* a-InGaZnO<sub>4</sub> (low density, 5.24 g/cc), O atom (bonded to 2 In and 1 Ga; 2.69 Å from the defect) at an O vacancy holding two H (charge 0; as two H on metals; the missing O was bonded to 2 In and 1 Ga; nearest metals Ga at 1.8 Å, In at 2.3 Å, In at 2.4 Å, Ga at 3.2 Å and Ga at 3.4 Å): HSE06 on r²SCAN geometries (remark: such values missed their lab check; a learned potential made the glass) ¹⁷O quadrupolar coupling constant C_Q 4.19 MHz
* OH-terminated amorphous SiO<sub>2</sub> (4.1 OH nm⁻²), reaction O-H* + Ru(cymene)(chd) → O-Ru(chd)(cymene·H)* (Ru(cymene)(chd) = (1,3-cyclohexadiene)(p-cymene)ruthenium) at a full inhibitor layer of bis(dimethylamino)dimethylsilane (bound by SiMe2(NMe2)2 + H* → SiC4H12N* + C2H7N; 2.1 per nm²), supercell area 1.45 nm², p<sub>gas</sub> = 10 Pa: transition-state theory on ωB97M-V//r²SCAN+rVV10 (remark: not checked against measurements; from a constrained structure, not a true saddle; one patch of a glass that a learned potential made; the slab has a lower form; with estimated vibrations) log k (base 10, k in s⁻¹) for the surface reaction from the adsorbed state at 250 °C -9.1